DFT results

Formula  Symmetry  System  Method  Remark  Result
clean (010) face of beta-Ga₂O₃  -  etch step HCl(g) → Cl (on 2 Ga) + H (on 1 O) (HCl splitting its H-Cl bond, starting over Ga and O), periodic slab with a lateral area of 1.37 nm²  r2SCAN+rVV10  not checked against measurements; no saddle was found; the surface is metastable, as it has a lower form  activation barrier (from the start of the path) 0.00 eV
wurtzite InN  #186  Li at an interstitial site  r2SCAN with HSE06 band edges + a hydrogenic model with r2SCAN's band mass  an unsure finite-size correction; a lower state may be missing; this method missed its lab check  transition level above valence band (+1/0) 0.67 eV; transition level below conduction band (+1/0) 0.01 eV
an Al dangling bond (backed by three N) with added NH2 near the interface of Si3N4 on the polar faces of Al0.25Ga0.75N  -  0.7 Å into the Al0.25Ga0.75N from interface 1, the metal face, (0001), of Al0.25Ga0.75N against Si3N4  HSE  one site in one model; the site was built around H, so may be tight; a lower structure may be missing; its depth differs with its charge; not checked against measurements  passivation reaction energy (negative if exothermic) exchanging atoms with N2 molecules and H2 molecules (Fermi level at mid-gap of Al0.25Ga0.75N) -0.69 eV; passivation reaction energy (negative if exothermic) from NH3, releasing 1/2 H2 (Fermi level at mid-gap of Al0.25Ga0.75N) 0.42 eV
amorphous Ga-Zn oxide (Ga:Zn = 1:2)  -  O atom (neighbours Ga at 1.84 Å (which has 4 O), Zn at 1.96 Å (4 O), Zn at 2.02 Å (4 O), Ga at 2.12 Å (4 O); 2.95 Å from the defect) at an O vacancy holding one H (charge +1; as H on metal; the missing O was bonded to 2 Ga and 1 Zn; nearest metals Zn at 1.9 Å, Ga at 2.0 Å, Ga at 2.4 Å, Zn at 3.2 Å and Ga at 3.3 Å)  r²SCAN  not checked against measurements; a learned potential made the glass; without the cell's charged background, about 0.2 eV higher per unit of positive charge; with the core hole its sign may differ  initial-state O 1s binding-energy shift (relative to its element's mean in the defect-free film) 0.54 eV; initial-state O 1s binding-energy shift (relative to the same atom without the defect) 0.47 eV
Co  #194  sheared along [11̄00] on the (0001) plane with hydrostatic pressure held at 8 GPa, remaining stresses relaxed, stress and strain referenced to the hydrostatically compressed crystal  GGA-PBEsol  -  strain normal to the plane (at 14% shear strain) 0.6 %
V₂N  #162  Zr-for-vanadium substitution, element-rich limits at μi = μi(pure element) or where a vacancy formation energy reaches zero, other compounds neglected  RPBE on r2SCAN geometries  not checked against measurements  solution energy (V-rich, Zr from bulk Zr) 0.50 eV; solution energy (N-rich, Zr from bulk Zr) -0.77 eV
cubic diamond (C)  -  pair made of Be at a substitutional site and O at a substitutional site, charge +1, spin 1/2, about Cs symmetry, nucleus: C with 4 C at 1.50 to 1.55 Å, 1.5 Å from the atom with the most spin  r2SCAN on HSE06 geometries  in a test radical the isotropic part was over 25% off the all-electron value  isotropic ¹³C hyperfine coupling a -8.79 MHz; axial ¹³C hyperfine coupling b (A∥ = a + 2b) 2.08 MHz
hydroxylated wurtzite ZnO(0001), OH_br density = 5.6 nm⁻² (br = bridging)  -  reaction O-H* + InEt3 → O-InEt2* + C2H6 (first ligand exchange), 1.08 nm² slab cell  rev-vdW-DF2//r2SCAN+rVV10  r2SCAN+rVV10 missed its lab check on barriers; the polar slab has an unscreened field  transition-state energy (relative to the separated reactants) -0.96 eV; reverse barrier (largest rise from a minimum to a saddle) 1.26 eV
diffusion of the pair of substitutional Mg and a vacancy on Cu sites along the Σ5 (310)[001] symmetric tilt grain boundary in θ-CuAl2  -  -  GGA-PBEsol  not checked against measurements; the defect's lowest form includes an antisite, and might come apart; a path might leave an antisite behind; a lower path may exist  migration barrier (along [001]) 1.59 eV; migration barrier (along [1-30]) 2.49 eV; migration barrier in the easiest direction minus the bulk's 0.58 eV; migration barrier in the easiest direction minus the bulk's, plus the segregation energy 0.09 eV
SiH₃CH₃* → SiH₂CH₃* + H* on Si-terminated C54-TiSi₂(111) with 17.6 Ti/nm² preadsorbed  -  simulation cell of 1.36 nm² in the surface plane  harmonic transition-state theory on optB88-vdW//rev-vdW-DF2  the same calculation in rev-vdW-DF2 missed its lab check on clean surfaces' barriers; the program warned about an electronic state; an adsorbed state may be short-lived  log10 of the backward rate constant in s⁻¹ (300 °C, per site at unit coverages) 6.1
rupture of the boron–oxygen bond of B(OH)₂–OSi(OH)₃, a molecular model of borosilicate glass, through H₃O⁺-mediated acid hydrolysis in water  -  with 6 extra explicit water molecules and 1 M etchant, via an associative route other than the lowest route identified  LC-ωPBE-D3(BJ)/SMD//B3LYP-D4  this method missed its lab check; probably too high, as the hydronium must stay beside the bond  Gibbs energy barrier at 25 °C (largest rise from the reactants or any minimum reached first) 55.2 kJ/mol
NH₂/NH-terminated β-Si₃N₄(0001) (6.0 NH₂ nm⁻², 6.0 NH nm⁻²)  -  band of the symmetric N-H stretch of weakly hydrogen-bonded NH2 bonded to Si (one mode per cell) at the reacting site after the step N-H* + Ru(EtCp)(dmpd) → N-Ru(EtCp)* + Hdmpd (dmpd = 2,4-dimethylpentadienyl), lateral cell size 1.5 nm²  GGA-PBEsol  the product may have lower forms  mean length of the stretching bonds 1.025 Å
clean Al(111)  -  Cl atom (in Cl4Ta; bonded to Ta; one of 2 alike) of the adsorbed product of the step TaCl5 → TaCl4* + Cl*, surface coverage 0.91 nm⁻²  PBEsol ΔSCF on r2SCAN+rVV10 geometries  its lab check passed, but had no case like this; the product may have lower forms  core-level Cl 2p3/2 binding energy (from the Fermi level, calibrated to one measured line) 198.52 eV
CH₃CH₂OH* → CH₃CHOH* + H* on Mo(110) already carrying 10.7 × 10¹⁴ O adatoms/cm²  -  simulation cell of 1.12 nm² in the surface plane  RPBE//rev-vdW-DF2  the layer has a lower arrangement that the search missed  activation barrier from the adsorbed reactant 1.60 eV; energy of the transition state less that on the clean surface, both relative to the gas 0.72 eV
amorphous gallium-zinc oxide (1:5 Ga:Zn)  -  O atom (neighbours Ga at 1.85 Å (which has 4 O), Zn at 1.93 Å (4 O), Zn at 2.08 Å (4 O); 2.67 Å from the defect) at interstitial H (charge -1; as H on metal; nearest metals Zn at 1.6 Å, Zn at 1.7 Å, Zn at 2.8 Å, Zn at 3.1 Å and Zn at 3.2 Å)  r²SCAN  not checked against measurements; a learned potential made the glass; usually not the lowest form at this charge; includes a lasting rearrangement of the glass; without the cell's charged background, about 0.2 eV higher per unit of positive charge; with the core hole its sign may differ  initial-state O 1s binding-energy shift (relative to its element's mean in the defect-free film) -0.29 eV; initial-state O 1s binding-energy shift (relative to the same atom without the defect) -0.53 eV
HCN on Si-terminated tetragonal WSi₂(112) with 12.1 preadsorbed N atoms per nm²  -  simulation cell of 1.24 nm² in the surface plane  r2SCAN+rVV10//rev-vdW-DF2  the same calculation in rev-vdW-DF2 missed its lab check on clean surfaces; the surface itself rearranges; the layer rearranges into a lower form than its reference; the layer has a lower arrangement that the search missed; may include a further rebuilding of the surface  adsorption energy (negative if bound) -2.49 eV
α-AlF₃(011̄2) at its sixfold-coordinated site  -  reaction Al(acac)2* + F* → Al vacancy + AlF(acac)2(g) at a top Al atom (originally bonded to 6 F), lateral cell area of 1.92 nm²  r2SCAN+rVV10  not checked against measurements; a state may be metastable  desorption energy of the etch product 5.99 eV
amorphous indium-zinc oxide (2:1 In:Zn)  -  Zn atom (bonded to 4 O at 1.92 to 2.09 Å), melt-quench model no. 4, without defects  r²SCAN  such values missed their lab check; a learned potential made the glass  quadrupole coupling C_Q of ⁶⁷Zn 32.1 MHz; field-gradient asymmetry η 0.28
amorphous InGaZnO₄ surface carrying 6.9 × 10¹⁴ OH/cm²  -  band of the antisymmetric C-H stretch of CH2 bonded to C and O (3 modes per cell) at the reacting site after the step O-H* + Si(OEt)4 → O-Si(OEt)3* + EtOH, lateral cell size 1.2 nm²  GGA-PBEsol  such values missed their lab check in r2SCAN+rVV10; one small patch, and a learned potential made the glass; the product may have lower forms  harmonic wavenumber (intensity-weighted mean) 2976 cm-1
the reaction C2H2* → 2 CH* on Al/Co-terminated CoAl(110) precovered with 4.4 CO per nm²  -  0.91 nm² cell  harmonic transition-state theory on r2SCAN+rVV10//rev-vdW-DF2  the same calculation in rev-vdW-DF2 missed its lab check on clean surfaces' barriers; the energy of spin polarization is rev-vdW-DF2's; the slab's lower magnetic state isn't used  log10 of the forward rate constant in s⁻¹ (200 °C) -6.0; log10 of the forward rate constant in s⁻¹ (300 °C) -2.6; log10 of the forward rate constant in s⁻¹ (400 °C) -0.3
a Ga dangling bond (backed by three N) with added S near the interface of Si3N4 on the polar faces of GaN  -  0.6 Å into the GaN from interface 1, the Ga face, (0001), of GaN against Si3N4  TASK  one site in one model; one charge is only metastable; the glass itself may hold the carrier; a lower structure may be missing; the passivant also bonds to other atoms; its rebonding leaves an atom further out short of a bond; the same calculation in HSE06 missed its lab check  transition level above valence band of GaN (+3/+2) -0.48 eV
α-cristobalite SiO2(101) with 4.9 single silanols per nm²  -  Si atom (in C4H13N2OSi; bonded to O and 2 N, and to O of the surface) of the adsorbed product of the step O-SiH(NMe2)2* + H2O2 → O-Si(NMe2)2(OH)* + H2O (earlier: SiH(NMe2)3 binds at O-H and loses NMe2 as HNMe2), coverage 0.61 per nm²  r2SCAN+rVV10  the product may have lower forms  bond length Si-O 1.65 Å; shortest bond length Si-N 1.69 Å; longest bond length Si-N 1.72 Å; bond length Si-O (to the surface) 1.61 Å; height above the adsorbate-free surface's top heavy atom 1.5 Å
amorphous gallium-zinc oxide (1:1 Ga:Zn)  -  O atom (bonded to 2 Ga and 1 Zn; 3.08 Å from the defect) at an O vacancy (charge 0; the missing O was bonded to 2 Ga and 1 Zn; nearest metals Ga at 1.5 Å, Ga at 1.7 Å, Zn at 2.5 Å, Ga at 3.5 Å and Ga at 3.8 Å)  HSE06 on r2SCAN geometries  such values missed their lab check; a learned potential made the glass  quadrupole coupling C_Q of ¹⁷O 5.00 MHz
amorphous In-Zn oxide (In:Zn = 1:1)  -  In atom (bonded to 5 O; 2.95 Å from the defect) at interstitial H (charge +1; as a hydroxyl; nearest metals Zn at 2.3 Å, Zn at 2.3 Å, Zn at 2.6 Å, Zn at 2.9 Å and In at 3.0 Å)  HSE06 on r2SCAN geometries  such values missed their lab check, which had only other elements; a learned potential made the glass; the sign means little, as η is near 1  quadrupole coupling C_Q of ¹¹⁵In 193 MHz